First-principles data

[r2SCAN meta-GGA] Mo (Im-3m), dilute Mg solute: heat of solution of Mg on Mo's site = 0.79 eV, heat of solution of Mg on Mo's site at saturation = 0.79 eV, change of volume by one atom of Mg on Mo's site = 0.5 Å³